| crystal | symmetry | system | theory | remark | result |
|---|---|---|---|---|---|
| otherwise H-covered Ge(001)-2×1, with its top layer of Si | - | band of the Si-H stretch of SiH2 bonded to two Ge (the higher in wavenumber of 2 such; one mode per cell) at the reacting site before the step Cl* + H* → HCl(g) (with both atoms from the first of two neighbouring top atoms that aren't dimerised (SiH-Cl and SiH-H); each site atom also has an outer H), 2.6 nm² per periodic cell | rev-vdW-DF2 | - | harmonic wavenumber 2149 cm-1 |
| Ir (iridium) | #225 | under isotropic tensile stress | DFT (r2SCAN) | past the first instability in r2SCAN | hydrostatic tensile stress (at 8% mean linear strain) 47.9 GPa; hydrostatic tensile stress (at 10% mean linear strain) 51.2 GPa; hydrostatic tensile stress (at 12% mean linear strain) 52.7 GPa; hydrostatic tensile stress (at 14% mean linear strain) 52.7 GPa; hydrostatic tensile stress (at 16% mean linear strain) 51.7 GPa; hydrostatic tensile stress (at 18% mean linear strain) 50.0 GPa |
| 4H-silicon carbide | - | aluminum–vacancy defect pair (AlSi–VC), 4H polytype, charge 0, spin 1/2, on the hexagonal site of C and the quasi-cubic site of Si, about Cs symmetry, nucleus: Si with 4 C at 1.88 to 1.89 Å, 3.04 Å from the atom with the most spin, mean of 2 alike | hybrid DFT (HSE06) | the isotropic part lacks core polarization | isotropic ²⁹Si hyperfine coupling a -21.8 MHz; axial ²⁹Si hyperfine coupling b (A∥ = a + 2b) -1.91 MHz |
| gaseous NiCl2(C2H4)⁺ | - | doublet, rearranged, cation of: dichloro(ethylene)nickel | ωB97X-D3(BJ) | - | Hirshfeld charge on the Ni atom 0.42 e; least positive Hirshfeld charge on one Cl atom -0.04 e; most positive Hirshfeld charge on one Cl atom 0.21 e; Hirshfeld spin population on the Ni atom 1.10; lowest Hirshfeld spin population on one Cl atom 0.00; highest Hirshfeld spin population on one Cl atom 0.14 |
| gas-phase reaction MoOF4 + H2 → Mo(O)HF3 + HF | - | - | transition-state theory on r2SCAN-D4//PBE0-D3(BJ) | not checked against measurements | log10 of the rate per molecule in s⁻¹ under 100 Pa of the co-reactant (200 °C) -13.2; log10 of the rate per molecule in s⁻¹ under 100 Pa of the co-reactant (300 °C) -10.2; log10 of the rate per molecule in s⁻¹ under 100 Pa of the co-reactant (400 °C) -8.0 |
| formation of cyclo[CCHCHCHCH]* and H* from a chemisorbed Cp ligand on Ru(10-11) | - | - | rev-vdW-DF2 | not checked against measurements | reaction energy (each species adsorbed separately) 0.01 eV |
| gas-phase dissociative electron attachment e⁻ + ZnH(NHtBu) → ZnH + NHtBu⁻ | - | - | r2SCAN-D4//ωB97X-D3(BJ) | not checked against measurements | thermochemical threshold energy at 0 K 2.54 eV |
| amorphous oxide with a metal composition of In:Ga:Zn = 2:2:1 | - | Ga atom (bonded to 4 O; 3.94 Å from the defect) at interstitial H (charge -1; as H on metal; nearest metals Ga at 1.8 Å, In at 2.0 Å, In at 2.7 Å, In at 3.0 Å and Ga at 3.0 Å) | LAK on r2SCAN geometries | such values missed their lab check; a learned potential made the glass; usually not the lowest form at this charge | quadrupole coupling C_Q of ⁷¹Ga 12.3 MHz |
| defective SrTiO3 (perovskite, 4 f.u. cell, 1 Sr vacancy + 1 O vacancy) | - | lowest-energy config. found, stress = 0, SG Cm, pseudocubic a ≤ b ≤ c | DFT (LDA) | not checked against measurements; functionals disagree on whether it's polar; the cell is polar, so this may be a frozen ferroelectric's response; omits the quantum motion that keeps real SrTiO3 non-polar; includes local shifts around the defects | ionic polarization from formal charges 21.9 μC/cm² |
| elementary step cyclo[CH2CH2CH2CH2CH2]* → cyclo[CH2CH2CH2CH2CH]* + H* over Si-terminated RhSi(011) (MnP structure, lattice parameters b < a < c) | - | - | harmonic transition-state theory on r2SCAN+rVV10//rev-vdW-DF2 | the same calculation in rev-vdW-DF2 missed its lab check on barriers | log10 of the forward rate constant in s⁻¹ (200 °C) 2.6; log10 of the forward rate constant in s⁻¹ (300 °C) 4.3; log10 of the forward rate constant in s⁻¹ (400 °C) 5.5; log10 of the backward rate constant in s⁻¹ (300 °C, per site at unit coverages) 0.7; log10 of the reaction probability per collision from the gas (300 °C) -7.1 |
| amorphous oxide with a metal composition of In:Ga:Zn = 5:1:6 | - | O atom (bonded to 1 Ga and 2 Zn; to 1 In, 1 Ga and 2 Zn without the defect; 3.75 Å from the defect) at an O vacancy holding one H (charge -1; as H on metal; the missing O was bonded to 2 In and 2 Zn; nearest metals Zn at 2.0 Å, Zn at 2.1 Å, In at 2.1 Å, In at 2.3 Å and In at 3.7 Å) | HSE06 on r2SCAN geometries | such values missed their lab check; a learned potential made the glass; metals trap two of the electrons, and in HSE06 such forms are almost never as stable as charge +1; includes a lasting rearrangement of the glass | quadrupole coupling C_Q of ¹⁷O 4.38 MHz |
| a-SiO2 (4.1 OH/nm²) | - | band of the Si-H stretch of SiH3 bonded to O (the lower in wavenumber of 2 such; one mode per cell) at the reacting site before the step O-H* + O-SiH3* → (O)2SiH2* + H2 (earlier: SiH3(NiPr2) binds at O-H and loses NiPr2 as HNiPr2), 1.5 nm² per periodic cell | DFT (PBEsol) | not checked against measurements; one small patch, and a learned potential made the glass; rough, from few k-points | infrared intensity (per cell, summed over both in-plane directions) 220 km/mol |
| monoclinic hafnium oxide | #14 | silicon–vacancy defect pair (SiHf–VO), charge -1, spin 1/2, on the O site with 3 Hf at a mean 2.08 Å, about C1 symmetry, nucleus: O with 1 Si at 1.70 Å and 2 Hf at 2.08 to 2.19 Å, 1.7 Å from the atom with the most spin | hybrid DFT (HSE06) | - | net p spin on the atom (in its PAW sphere) 0.025 electrons |
| bulk LaF3 | P-3c1 | etch reaction LaF3(s) + 2 CH3OH(g) → LaF(OCH3)2(g) + 2 HF(g) | HSE06-D3(BJ)//r2SCAN+rVV10 | only r2SCAN+rVV10 has a lab check's verdict | overall reaction energy per atom removed 5.62 eV |
| single H2O inserted as an intact molecule or an OH pair into a low-density (5.53 g/cm³) a-InGaZnO4 model | - | at a site beside a void where it rests at charge 0 as two hydroxyls, with O bonded to Zn at 1.96 Å, In at 2.22 Å, and O bonded to In at 2.23 Å, In at 2.23 Å, In at 2.57 Å, Fermi level at the conduction band minimum, against water vapour | DFT (r2SCAN) | a learned potential made the glass; not checked against measurements, and a related check on crystals missed; without dispersion; one site in one model; includes a lasting rearrangement of the glass | formation energy (charge 0) -1.36 eV |
| gas-phase reaction [Mo(OEt)5]2 → 2 Mo(OEt)5 | - | - | a collision-limit estimate on ωB97M-V//PBE0-D3(BJ) | not checked against measurements; a ground state's spin is unsure | log10 of an upper bound on the high-pressure rate constant in s⁻¹ (200 °C) 6.5; log10 of an upper bound on the high-pressure rate constant in s⁻¹ (300 °C) 9.1; log10 of an upper bound on the high-pressure rate constant in s⁻¹ (400 °C) 10.9 |